Computed values

With r2SCAN, we obtain for tetragonal Sc2Ag2Cu2InSn (#115) a density of states within about 0.2 eV of the Fermi level of 0.224 states/eV per atom, a shear modulus (Hill average) of 34.19 GPa, a Young's modulus (Hill average) of 92.27 GPa, an elastic constant C11 of 169.2 GPa, an elastic constant C12 of 43.18 GPa and an elastic constant C13 of 92.16 GPa.